Simulation summary

Q: What does DFT-PBEsol give for the (110) surface plane of tetragonal ScW [#129] (film thickness 9.1 Å)?
A: The surface energy γ is 1.91 J m⁻².

Task: estimate the PET-OMat-S (machine-learned potential) result for the (112̄0) surface plane of hexagonal Ru₂CoCu [#187] (film thickness 7.8 Å).
Answer: surface energy γ 2.42 J m⁻²

Q: What does DFT-PBEsol give for the (100) surface of Y6CSe3S2 [C2/m] (9.5 Å film)?
A: The surface energy γ is 1.35 J m⁻².

Q: What does DFT-PBEsol give for the (110) surface plane of tetragonal FePt₄ [#87] (film thickness 4.3 Å)?
A: The surface energy γ is 2.53 J m⁻².

Task: estimate the DFT-PBEsol result for the (112̄0) surface plane of rhombohedral ordered Cd₀.₂₅Hg₀.₇₅S₀.₅Te₀.₅ [#160] (film thickness 4.4 Å).
Answer: surface energy γ 0.14 J m⁻²

Task: estimate the HISS result for the (010) surface plane of orthorhombic Cs₂PdSb₂ [#63] (film thickness 15.1 Å) (remark: doubtful: it includes the strain energy of another functional's geometry).
Answer: surface energy γ 0.15 J m⁻²

Q: What does rev-vdW-DF2 give for the (010) surface of La2GaAl5 [Amm2] (6.6 Å film) (remark: doubtful: it includes the strain energy of another functional's geometry)?
A: The surface energy γ is 1.35 J m⁻².

Task: estimate the DFT-HSE06 result for the (010) surface plane of orthorhombic LaCo₂Ga₅ [#71] (film thickness 13.7 Å) (remark: doubtful: it includes the strain energy of another functional's geometry).
Answer: surface energy γ 1.33 J m⁻²